First-principles data

Within PBEsol on HSE06 geometries, Zr on Si's site next to a vacancy of O in alpha-quartz SiO2 in P3221 (charge -1, spin 1/2, about C1 symmetry, nucleus: O with 2 Si at 1.60 to 1.68 Å, 3.91 Å from the atom with the most spin) is found to have a ¹⁷O isotropic hyperfine coupling constant of -8.81 MHz, an axial component of the ¹⁷O hyperfine tensor, (A∥ − A_iso)/2 of -2.10 MHz, an e²qQ/h for ¹⁷O of -4.64 MHz and a spin density integrated over the atom's Voronoi cell of 0.020 electrons.

Within PBEsol on HSE06 geometries, W on Hf's site in monoclinic HfO2 in P21/c (charge -2, spin 1, about C1 symmetry, nucleus: O with 2 Hf at 2.00 to 2.09 Å and 1 W at 2.03 Å, 2.03 Å from the atom with the most spin) (remark: this charge is never the stable one) is found to have a ¹⁷O isotropic hyperfine coupling constant of 3.01 MHz, an axial component of the ¹⁷O hyperfine tensor, (A∥ − A_iso)/2 of 2.25 MHz, an e²qQ/h for ¹⁷O of -2.35 MHz and a spin density integrated over the atom's Voronoi cell of 0.087 electrons.